First-principles data

With DFT (r2SCAN), we obtain for AlSb (space group F-43m) doped with Se to 1.1×10²¹ cm⁻³ (6.25% substitution of Sb) (periodic impurity array (q = 0), undoped r2SCAN+rVV10 latt. params., w/o SOC) (remark: not checked against measurements; one dopant per cell can't show mixed charge states) a free electrons per dopant of 1. Calculations on wurtzite CdS (P63mc) with Al on 2.78% of the Cd sites (5.5×10²⁰ cm⁻³) (periodic array of neutral dopants, at the undoped r2SCAN+rVV10 lattice, no spin-orbit coupling) with DFT (r2SCAN) (remark: not checked against measurements) yield a free electrons per dopant of 1. Calculations on Zn2SnO4 (P4122) with Ti on 6.25% of the Zn sites (1.5×10²¹ cm⁻³) (periodic array of neutral dopants, site beside 6 O, at the undoped r2SCAN lattice, site symmetry 2, no spin-orbit coupling) with LAK on r²SCAN geometries (remark: not checked against measurements; one dopant per cell can't show mixed charge states) yield a free electrons per dopant of 1. Calculations on anatase-phase TiO₂ (space group I41/amd) with 1.56% of the O atoms replaced by H (9.1×10²⁰ cm⁻³) (non-SOC calculation, ordered array of neutral impurities, host at its undoped r2SCAN lattice constants) with DFT (r2SCAN) (remark: not checked against measurements) yield a free electrons per dopant of 1. Calculations on S-doped GaP (F-43m, 7.7×10²⁰ cm⁻³, 3.12% of P sites substituted) (non-SOC calculation, ordered array of neutral impurities, host at its undoped r2SCAN lattice constants) with HSE06 on r²SCAN geometries (remark: not checked against measurements) yield a free electrons per dopant of 1 and a calculated host bandgap before doping of 2.262 eV. With HSE06 on r²SCAN geometries, we obtain for crystalline GaAlAs₂ (P-4m2) with 6.8×10²⁰ cm⁻³ of S impurities at 3.12% As-site occupancy (periodically doped ordered alloy, neutral impurities, r2SCAN cell parameters from before doping, excluding SOC) (remark: not checked against measurements) a free electrons per dopant of 1 and a calculated host bandgap before doping of 1.825 eV. With LAK on r²SCAN geometries, we obtain for In2O3 (Ia-3) with Ce on 3.12% of the In sites (9.5×10²⁰ cm⁻³) (periodic array of neutral dopants, site beside 6 O, at the undoped r2SCAN lattice, site symmetry 2, no spin-orbit coupling) (remark: not checked against measurements; another form is close in energy, and other methods may prefer it; one dopant per cell can't show mixed charge states; dopant states pin the Fermi level, so the carrier count is an estimate) a free electrons per dopant of 0.35. Calculations on Zn2SnO4 (P4122) with Ti on 12.5% of the Zn sites (3.1×10²¹ cm⁻³) (periodic array of neutral dopants, site beside 6 O, at the undoped r2SCAN lattice, no spin-orbit coupling) with DFT (r2SCAN) (remark: not checked against measurements; one dopant per cell can't show mixed charge states) yield a free electrons per dopant of 1. With HSE06 on r²SCAN+rVV10 geometries, we obtain for substitutionally doped 2H-WSe₂ (P63/mmc, Cl on Se, site fraction 6.25%, N_Cl = 2.0×10²¹ cm⁻³) (ordered uncharged dopants in a bulk layered crystal, r2SCAN+rVV10-optimized lattice of the undoped material, spin-orbit effects ignored) (remark: not checked against measurements) a free electrons per dopant of 1 and a calculated host bandgap before doping of 1.496 eV. Calculations on α-phase Ga₂O₃ (space group R-3c) with 6.25% of the Ga atoms replaced by Ge (2.6×10²¹ cm⁻³) (non-SOC calculation, ordered array of neutral impurities, host at its undoped r2SCAN lattice constants) with TASK on r²SCAN geometries (remark: not checked against measurements) yield a free electrons per dopant of 1. With DFT (r2SCAN), we obtain for Zn-site-doped InGaZnO₄ (R3m, Ta/(Ta + Zn) = 6.25 at.%, N_Ta = 7.7×10²⁰ cm⁻³) (Ga and Zn ordered into separate layers, periodic C_1h impurity centers in the neutral charge state, lattice vectors from r2SCAN before doping, SOC off) (remark: not checked against measurements) a free electrons per dopant of 3. With TASK on r²SCAN geometries, we obtain for As-doped SnO₂ (P42/mnm, 2.08% of Sn sites substituted, 5.7×10²⁰ cm⁻³) (non-SOC calculation, ordered array of neutral impurities, host at its undoped r2SCAN lattice constants) (remark: not checked against measurements) a free electrons per dopant of 1. With HSE06 on r²SCAN geometries, we obtain for ZnSe (space group F-43m) doped with Br to 1.4×10²¹ cm⁻³ (6.25% substitution of Se) (non-SOC calculation, ordered array of neutral impurities, host at its undoped r2SCAN lattice constants) (remark: not checked against measurements) a free electrons per dopant of 1 and a calculated host bandgap before doping of 2.377 eV. With HSE06 on r²SCAN geometries, we obtain for BAs (space group F-43m) doped with S to 1.1×10²¹ cm⁻³ (3.12% substitution of As) (non-SOC calculation, ordered array of neutral impurities, host at its undoped r2SCAN lattice constants) (remark: not checked against measurements) a free electrons per dopant of 1 and a calculated host bandgap before doping of 1.820 eV. Calculations on 2H-MoS2 (P63/mmc) with Cl on 6.25% of the S sites (2.3×10²¹ cm⁻³) (bulk layered crystal, periodic array of neutral dopants, at the undoped r2SCAN+rVV10 lattice, site symmetry 3m, no spin-orbit coupling) with HSE06 on r²SCAN+rVV10 geometries (remark: not checked against measurements; another form is close in energy, and other methods may prefer it; one dopant per cell can't show mixed charge states) yield a free electrons per dopant of 1. With TASK on r²SCAN geometries, we obtain for heavily hafnium-doped ZnO (P63mc, 6.25% of the zinc replaced, 2.6×10²¹ dopant atoms/cm³) (periodic impurity array (q = 0), undoped r2SCAN latt. params., site sym. 3m, w/o SOC) (remark: not checked against measurements; another form is close in energy, and other methods may prefer it) a free electrons per dopant of 2. Calculations on I-doped ZnTe (F-43m, 5.6×10²⁰ cm⁻³, 3.12% of Te sites substituted) (periodic impurity array (q = 0), undoped r2SCAN+rVV10 latt. params., w/o SOC) with TASK on r²SCAN geometries (remark: not checked against measurements) yield a free electrons per dopant of 1. Calculations on BN in the cubic F-43m structure with 6.25% of the N atoms replaced by S (5.3×10²¹ cm⁻³) (non-SOC calculation, ordered array of neutral impurities, host at its undoped r2SCAN lattice constants) with HSE06 on r²SCAN geometries (remark: not checked against measurements) yield a free electrons per dopant of 1 and a calculated host bandgap before doping of 5.787 eV. With TASK on r²SCAN geometries, we obtain for rutile GeO₂:Cl (P42/mnm) with Cl_O on 2.08% of O sites, 1.5×10²¹ cm⁻³ (non-SOC calculation, ordered array of neutral impurities, host at its undoped r2SCAN lattice constants) (remark: not checked against measurements) a free electrons per dopant of 1. Calculations on rutile GeO₂:Sb (P42/mnm) with Sb_Ge on 4.17% of Ge sites, 1.5×10²¹ cm⁻³ (non-SOC calculation, ordered array of neutral impurities, host at its undoped r2SCAN lattice constants) with HSE06 on r²SCAN geometries (remark: not checked against measurements) yield a free electrons per dopant of 1 and a calculated host bandgap before doping of 3.720 eV. With HSE06 on r²SCAN geometries, we obtain for diamond (space group Fd-3m) doped with 3.12 at.% substitutional bismuth on carbon sites (5.5×10²¹ atoms/cm³) (non-SOC calculation, ordered array of neutral impurities, host at its undoped r2SCAN lattice constants) (remark: not checked against measurements; one dopant per cell can't show mixed charge states; dopant states pin the Fermi level, so the carrier count is an estimate) a free electrons per dopant of 0.11. Calculations on heavily germanium-doped InN (P63mc, 6.25% of the indium replaced, 2.0×10²¹ dopant atoms/cm³) (non-SOC calculation, ordered array of neutral impurities, host at its undoped r2SCAN lattice constants) with LAK on r²SCAN geometries (remark: not checked against measurements) yield a free electrons per dopant of 1.